At the r²SCAN level, FePdNi intermetallic [No. 44] (uniaxial strain ε = -3% along [010]) shows a density of states within about 0.2 eV of the Fermi level of 0.522 states/eV per atom, a mean Fermi velocity of 4.677 10⁵ m/s, a spin polarisation near the Fermi level of -49.54 % and a largest spin moment on one atom of 3.177 μB. According to r²SCAN, TaWCrC [P-3m1] has a density of states within about 0.2 eV of the Fermi level of 0.722 states/eV per atom.